Computed values

A Zn atom (bonded to 3 O; to 4 O without the defect; 2.29 Å from the defect) at an O vacancy (charge 0; the missing O was bonded to 4 Zn; nearest metals Zn at 1.5 Å, Zn at 1.9 Å, Zn at 2.2 Å, Zn at 2.3 Å and Zn at 3.3 Å) in amorphous In-Zn oxide (In:Zn = 1:3) was studied in LAK on r2SCAN geometries (remark: such values missed their lab check; a learned potential made the glass; includes a lasting rearrangement of the glass), where its C_Q(⁶⁷Zn) equals 46.6 MHz.

Within RPBE//rev-vdW-DF2, the reaction CH$_2$CCHC* + O* → CHCCHC* + OH* on the Ir(111) surface (remark: a much lower path may exist) is found to have an activation barrier from reactants adsorbed at infinite separation of 1.51 eV.

the reaction Ti(N(CH3)2)* → Ti(CH3NCH2)* + H* on Si/Ti-terminated C54-TiSi2(131) (axes a < b < c) was studied in r2SCAN+rVV10//rev-vdW-DF2 (remark: this method puts whole depositions too far uphill), where its reaction energy E$_{rxn}$, non-interacting separate adsorbates equals 0.29 eV.

Within ωB97M-V/SMD//B3LYP-D4 with 12 explicit outer waters and a learned potential's vibrations, the aqueous conversion of [B(H2PO4)(OH)2(H2O)] (tetrahedral, singlet, ligand bound by 1 phosphoryl O, protonated at phosphoryl O ×2) to [B(H2PO4)(OH)2] (trigonal planar, singlet, ligand bound by 1 phosphoryl O, protonated at phosphoryl O ×2) (balanced by liquid water; ligand, in any protonation state: phosphate) (remark: not checked against measurements; unsure by about 10 kJ/mol) is found to have a ΔG°(25 °C) of 11.0 kJ mol⁻¹.

The IDB*-type inversion domain boundary on the (11$\bar{2}$0) plane of boron nitride (space group P6$_3$mc) (repeated every 30 Å) was studied in r2SCAN (remark: not checked against measurements; a shift away from the gap comes only from the repetition), where its computed BGN equals 0.036 eV, its valence band edge shift with respect to the perfect crystal equals -0.004 eV and its ΔE$_c$ relative to the perfect crystal (positive = higher in energy) equals -0.040 eV.

Within CCSD(T)//PBE0-D3(BJ), the gas-phase reaction TaCl2(NMe2)3 → TaCl2(NMe2)2 + NMe2 (remark: not checked against measurements) is found to have a bond dissociation enthalpy, ΔH_298 of 297.1 kJ mol⁻¹.

CdHf (space group P4/nmm) (r2SCAN structure) was studied in LAK + Boltzmann transport with a constant relaxation time (remark: the same calculation in r2SCAN missed its lab check on Hall coefficients for a constant mean free path; a component's sign depends on the scattering that is assumed), where its ordinary low-field Hall coefficient R$_H$ for B ∥ a at 295 K (negative for electrons) equals 6.20 ×10⁻¹⁰ m³/C, its ordinary part of the weak-field Hall coefficient at 295 K for H//c (R$_H$ < 0 if electron-like) equals 0.428 ×10⁻¹⁰ m³/C and its ordinary ⟨R$_H$⟩ (295 K, B → 0, orientation average) equals 4.28 ×10⁻¹⁰ m³/C.

a c-ZrO$_2$ (110) slab in vacuum (Fm-3m, 8 cation layers) (bare) was studied in r2SCAN on r2SCAN+rVV10 geometries (remark: not checked against measurements), where its polymorph energy of the bulk from which the slab was cut, measured from the monoclinic (P21/c) bulk equals 167.6 meV per cation.

dual cation-doped m-ZrO$_2$ (P21/c) with Gd on 6.25% and Ga on 6.25% of cation sites and charge-compensating vacancies on 3.12% of O sites (stress-free, one quasi-random Zr28Gd2Ga2O62 cell) was studied in LDA (remark: not checked against measurements), where its min(a$_{pc}$, b$_{pc}$, c$_{pc}$) equals 5.104 angstrom, its b$_{pc}$ (a$_{pc}$ ≤ b$_{pc}$ ≤ c$_{pc}$) equals 5.150 angstrom and its longest cell edge in the pseudocubic setting equals 5.264 angstrom.

a single Sn atom adsorbed on TiN(111) with a monolayer of NH in the positions the next N layer would occupy (unreacted with the surface) was studied in r2SCAN+rVV10 (remark: this method missed its lab check; an idealized termination), where its −E$_{ads}$, relative to the free atom (positive for stable adsorption) equals 2.46 eV.

the third intermediate in the aqueous cleavage of the Si-O bond of SiF3-OSi(OH)2F (a cluster model of SiO2) by acid hydrolysis with H3O⁺ (3 further explicit waters, etchant at 1 mol/L, associative path; at this point: adduct) was studied in B3LYP-D4/C-PCM, where its distance between the central Si and the leaving O equals 1.916 angstrom.

Sc-doped layered hexagonal GaN (33.3% of cation sites, layers held flat) (clamped to the wurtzite phase's (0001) plane at +3% biaxial strain, one quasi-random Ga32Sc16N48 cell) was studied in r2SCAN+rVV10 (remark: not checked against measurements), where its energy relative to the wurtzite film equals 174.6 meV per formula unit.